1. reaction Ru(EtCp)(dmpd)(g) + 25 H2O(g) → Ru(s) + 11 CO2(g) + 3 CO(g) + 35 H2(g), dmpd: 2,4-dimethylpentadienyl: ωB97M(2) with measured sublimation enthalpies (remark: the same calculation in ωB97M-V missed its lab check) enthalpy of reaction at 298 K 13.32 eV
2. Si dangling bond back-bonded to three O atoms near the interface of SiO2 on Si0.75Ge0.25(110) strained to Si, 4.3 Å into the amorphous SiO2 from interface 2, total charge 0, reaction: Si• + HCl → Si-Cl + H: r²SCAN + transition-state theory with a kT/h prefactor (remark: one path at one site in one model; an end point may not be fully relaxed; a higher saddle may be missing; not checked against measurements) base-10 logarithm of the zero-point-corrected forward rate in s⁻¹ at 125 °C 4.5, base-10 logarithm of the zero-point-corrected forward rate in s⁻¹ at 400 °C 8.2, log10 of the backward rate constant in s⁻¹, including ZPE correction, at 125 °C -8.2, log10 of the backward rate constant in s⁻¹, including ZPE correction, at 400 °C 0.6
3. planar-constrained hexagonal h-GaN with 16.7% of the cations replaced by Mg and 8.33% by Ta, stress-free, Ga36Mg8Ta4N48 SQS supercell, one configuration: HSE06 on r²SCAN+rVV10 geometries (remark: this method missed its lab check) calculated VBM–CBM gap (counting any defect levels) 2.33 eV
4. monoclinic O2Zr (No. 14), C_O-Ga_Zr complex, charge +1, on the O site with 3 Zr at 2.05 to 2.16 Å, atom: Zr with 6 O at 2.05 to 2.28 Å and 1 C at 2.40 Å, 2.1 Å from the defect: r²SCAN ΔSCF (remark: such values missed their lab check, which had only other elements) ΔBE(Zr 3d) vs. defect-free bulk -0.44 eV, Zr 3d initial-state CLS vs. defect-free bulk -0.08 eV, screening contribution to the Zr 3d binding-energy shift with respect to the pristine crystal -0.36 eV
5. TiO2 (anatase, 16 f.u.) with Lu on 1 of the Ti sites and F on 1 of the O sites, most stable of the configurations tested, unstressed: LDA (remark: the same calculation in r2SCAN+rVV10 missed its lab check; the rutile cell can't hold a distortion that may lower it; these methods wrongly put other TiO2 phases below rutile) relative energy (rutile = 0) -26.2 meV per formula unit
6. gallium nitride (GaN) (No. 186), (10-10) cleavage through a layer of interstitial H, wurtzite, 3.02 H atoms/nm² (1 per 2 primitive surface cells), charge-neutral supercell, cleaved across an interlayer spacing of 1.84 Å, both faces terminated by Ga and N, H at the relaxed surface after cleavage: r2SCAN (remark: may be a surface state) E_vac − E_HOMO for the surface with H 4.39 eV
7. SiO2(101) (α-cristobalite, OSiMe3: 2.4 nm⁻², OH: 2.4 nm⁻²), C atom (in a molecule with no bond to the surface; bonded to 3 H and N; one of 6 alike) of intact adsorbed ZrCp(NMe2)3, surface coverage 0.61 nm⁻²: r²SCAN ΔSCF on r²SCAN+rVV10 geometries (remark: not checked against measurements; one of several forms of this termination) ΔE_B(C 1s) vs. gas-phase CpZr[N(CH3)2]3 (C bonded to 3 H and N) -0.84 eV, initial-state part of the C 1s shift (relative to C bonded to 3 H and N in gaseous ZrCp(NMe2)3) -0.28 eV, final-state effect on the C 1s BE shift relative to C bonded to 3 H and N in gaseous ZrCp(NMe2)3 -0.56 eV
8. H loss from SiHCl3* to give SiCl3* and H* on the Si-terminated (111) facet of NiSi2 already carrying 8.7 Cl adatoms per nm², 1.15 nm² surface supercell: r²SCAN+rVV10//rev-vdW-DF2 (remark: the same calculation in rev-vdW-DF2 missed its lab check on clean surfaces' barriers; the barrier may be too high, as the path starts above the reactants' lowest state; the surface itself rearranges; the layer rearranges into a higher form than its reference, and a lower one may exist; it binds differently on the clean surface) TS energy shift, covered minus clean surface, gas-referenced 2.32 eV
9. amorphous multicomponent oxide with In, Ga and Zn cations in a mole ratio of 1:4:1, O atom (bonded to 3 Ga; 2.85 Å from the defect) at interstitial H (charge -1; as H on metal; nearest metals Ga at 1.6 Å, Ga at 2.1 Å, In at 3.1 Å, Ga at 3.3 Å and Ga at 3.4 Å): r2SCAN (remark: such values missed their lab check; a learned potential made the glass; usually not the lowest form at this charge; includes a lasting rearrangement of the glass) ¹⁷O C_Q 5.34 MHz, quadrupolar asymmetry parameter η_Q 0.36
10. surface reaction HCOOH* → HCO* + OH* on the (211) facet of Ir precovered with 1.6 acac nm⁻², 1.82 nm² cell, acac: acetylacetonate: harmonic transition-state theory on optB88-vdW//rev-vdW-DF2 (remark: the same calculation in rev-vdW-DF2 missed its lab check on clean surfaces' barriers; the layer rearranges into a lower form than its reference; the layer has a lower arrangement that the search missed; counts from the reactant's rearranged layer; the top may be too high, as its layer is in a higher form than the reactant's; the search may have missed a lower arrangement of the layer) log10 of the rate constant of the forward reaction in s⁻¹ at 200 °C 5.1, log10 of the rate constant of the forward reaction in s⁻¹ at 300 °C 6.3, log10 of the rate constant of the forward reaction in s⁻¹ at 400 °C 7.1
11. SiCl4 adsorbed on a silicon-terminated TaSi2(10-12) slab precovered with 7.9 chlorine atoms per nm², 1.53 nm² surface supercell: optB88-vdW//rev-vdW-DF2 (remark: the same calculation in rev-vdW-DF2 missed its lab check on clean surfaces; the surface itself rearranges; the layer rearranges into a lower form than its reference; may include a further rebuilding of the surface) surface binding energy of the adsorbate, E_b (negative if bound) -0.51 eV, shift in adsorption energy vs. the clean surface (positive if weaker) 0.02 eV
12. GeSe (amorphous), reaction Ge-Ge + CH3OH → Ge-OCH3 + H-Ge of one molecule with one Ge-Ge bond, arithmetic mean across 3 typical bonds: r²SCAN+rVV10 (remark: barely checked against measurements; a learned potential made the glass; probably about 0.2 eV too low, to judge by coupled cluster on molecules; many such bonds gave no path; at some sites the attacked bond doesn't fully break) reaction barrier measured from the molecule's most stable state beside the bond 2.02 eV
13. chlorinated rutile TiO2(110), with 2.6 terminal Cl and 2.6 bridging Cl per nm², Ru atom (bonded to 4 O) of intact adsorbed RuO4, surface coverage 0.87 nm⁻²: r²SCAN ΔSCF on r²SCAN+rVV10 geometries (remark: its lab check passed, but had no case like this; its calibration, in a metal, may not carry over; less sure, as electrons probably drifted into a level that the hole pulls down; functionals disagree widely; less sure for a transition metal in a compound) Ru 3d5/2 binding energy (referenced to the vacuum level of the adsorbate-free surface, calibrated to one measured line) 293.49 eV
14. thermal ALD of TiSi2 on Si/Ti-terminated C54-TiSi2(131) (axes a < b < c) from Ti(CH3CH(CH3)O)4, then Si3H8, doses: 10 Pa for 2 s then 100 Pa for 10 s, with 5 s purges: a mean-field microkinetic model on optB88-vdW//rev-vdW-DF2 (worse than guessing on published processes) (remark: this model missed its lab check; growth from the precursor alone may be false; the model has no sink for the precursor's carbon, so any that stays limits growth; saturation is unsure, as dense layers rebuild the surface; no growth of TiSi2, with solid SiC favoured; that may be false, as this functional puts deposition too far uphill) net areal density of Si atoms added per cycle at 100 °C 0.00 atoms/nm², net areal density of Ti atoms added per cycle at 100 °C 0.00 atoms/nm², net areal density of Si atoms added per cycle at 200 °C 0.00 atoms/nm², net areal density of Ti atoms added per cycle at 200 °C 0.00 atoms/nm², net areal density of Si atoms added per cycle at 300 °C 0.00 atoms/nm², net areal density of Ti atoms added per cycle at 300 °C 0.00 atoms/nm²
15. wurtzite AlN (P63mc), Sc on Al's site next to interstitial H, net spin 0 μB at charge +1 and 1 μB at charge 0, in a metastable form at charge +1: DD-r²SCAN (remark: one charge is never the lowest (negative U); the carrier moves to other atoms on the way, and a lower barrier may exist; one vibration describes it poorly; such barriers missed their lab check, and real ones can be far lower) ΔE_b for electron capture, q = +1 (classical, from potential energy curves along the configuration coordinate) 0.62 eV
16. C on Ga's site with added H near the interface of Si3N4 on the polar faces of GaN, in the GaN, 3.7 Å away from interface 1 with Si3N4, gallium face (0001): TASK (remark: one site in one model; a metastable level in HSE06; the passivant doesn't stay bonded at the defect; the same calculation in HSE06 missed its lab check) ε(+2/+1) − E_VBM, GaN 1.84 eV, ε(+1/0) − E_VBM, GaN 1.41 eV
17. HfZrO4 (Pc), La on Hf's site next to W on Hf's site, an ordered alloy, in its lowest form at each charge: DD-r²SCAN (remark: not checked against measurements) lowest principal value of the force dipole tensor at defect charge q = +1, Fermi level at the top of the valence band (positive when it dilates the crystal) 8.2 eV, intermediate principal value of the elastic dipole tensor (positive = expansive) for charge state +1, Fermi level at the VBM 15.5 eV, largest eigenvalue of the defect force-dipole tensor at charge +1, with the Fermi level at the valence band edge (positive when the defect expands the lattice) 16.0 eV
18. reaction Cu(cyclo[CCHCHCHCH])(P(CH3)3)* → Cu(P(CH3)3)* + cyclo[CCHCHCHCH]* on Al/Cu-terminated θ-CuAl2(101): harmonic transition-state theory on RPBE//rev-vdW-DF2 log10 of the rate constant of the forward reaction in s⁻¹ at 200 °C 9.6, log10 of the rate constant of the forward reaction in s⁻¹ at 300 °C 10.0, log10 of the rate constant of the forward reaction in s⁻¹ at 400 °C 10.3, log10 of the reverse rate constant in s⁻¹ at 300 °C, per site at unit coverages 7.5
19. Al(Me-amd)(C2H5) adsorbed on Al-terminated Ni2Al3(10-11), Me-amd: N,N'-dimethylacetamidinate: rev-vdW-DF2 (remark: this method missed its lab check) E_form using solid Al and CH4, NH3 and H2 gases as references 2.54 eV
20. gas-phase reaction TaH3Cl2 + H2 → TaH4Cl + HCl: r²SCAN-D4//ωB97X-D3(BJ) (remark: the same calculation in ωB97M-V missed its lab check on transition metals' reaction enthalpies) enthalpy change of the reaction at 298 K 207.4 kJ/mol
21. amorphous multicomponent oxide with In, Ga and Zn cations in a mole ratio of 1:3:6, O atom (neighbours Ga at 1.82 Å (which has 3 O), Ga at 1.87 Å (4 O), Zn at 2.04 Å (4 O); 1.71 Å from the defect) at an O vacancy holding one H (charge 0; as H on metal; the missing O was bonded to 2 Ga and 1 Zn; nearest metals Ga at 1.7 Å, Zn at 2.0 Å, Ga at 2.3 Å, Zn at 3.2 Å and Ga at 3.3 Å): LAK on r²SCAN geometries (remark: not checked against measurements; a learned potential made the glass; this form is never the stable one in HSE06) isotropic component of the ¹⁷O hyperfine tensor -31.6 MHz, principal ¹⁷O HFCC (smallest in magnitude) -19.8 MHz, intermediate-magnitude principal component of the oxygen-17 hyperfine interaction -20.1 MHz, principal ¹⁷O HFCC (largest in magnitude) -54.7 MHz
22. hydroxylated h-La2O3(0001) with 10.0 OH nm⁻², N atom (in C8H20N2OTa; bonded to 2 C and Ta) of the adsorbed product of the step O-Ta(NtBu)(NEt2)2* + H2O → O-Ta(NtBu)(NEt2)(OH)* + HNEt2 (earlier: Ta(NtBu)(NEt2)3 binds at O-H and loses NEt2 as HNEt2), surface coverage 0.83 nm⁻²: r²SCAN ΔSCF on r²SCAN+rVV10 geometries (remark: not checked against measurements; one of several forms of this termination; the surface is metastable, as it has a lower form; the product may have lower forms) initial-state part of the N 1s shift (relative to N bonded to 2 C and Ta in gaseous Ta(NtBu)(NEt2)3) -0.77 eV
23. SiO2 on (001) silicon, Si dangling bond (backed by three Si, a model of the Pb1 centre) near the interface, 0.6 Å into the Si from interface 2, total charge 0, reaction: Si-H + H2S → Si-SH + H2: r²SCAN + transition-state theory with a kT/h prefactor (remark: one path at one site in one model; not checked against measurements) log10 of the backward rate constant in s⁻¹, including ZPE correction, at 125 °C -10.2, log10 of the backward rate constant in s⁻¹, including ZPE correction, at 400 °C -0.5
24. intermetallic RhAl (No. 221), tin diffusion by exchange with a vacancy, on the Al sublattice, in a pair with one Al vacancy: PBEsol on r²SCAN geometries (remark: the same calculation in r2SCAN missed its lab check) Q at fixed vacancy concentration 1.84 eV